We ran DFT (r2SCAN) on MnCd₆ [Cmcm, #63] and found that its density is 8.096 g cm⁻³, its average nearest-neighbor distance is 2.855 Å, its lattice parameter a is 8.355 Å, its lattice parameter b is 7.302 Å, its lattice constant c is 9.809 Å and its mean separation ⟨d⟩ between cadmium and its 11 closest neighbors is 3.113 Å. We ran DFT (r2SCAN) on Al₅Ga₃P₂Sb₆ [Pm, #6] and found that its density is 4.368 g cm⁻³, its average nearest-neighbor distance is 2.549 Å, its lattice parameter a is 7.340 Å, its lattice parameter b is 4.242 Å, its lattice constant c is 14.09 Å and its conventional unit-cell parameter β is 100.0 deg.